## an O vacancy in a stack of monoclinic HfO2(001) between TiN(111) electrodes, 2.1 Å from the electrode's outer plane at interface 1, at a site bonded to 2 Hf + 1 Ti, 6.3×10¹³ per cm²
r2SCAN results
remark: one site in one model
number of Bader electrons that the electrode gains from the defect: -0.06
shortest distance across the vacancy, Hf-Ti: 2.94 Å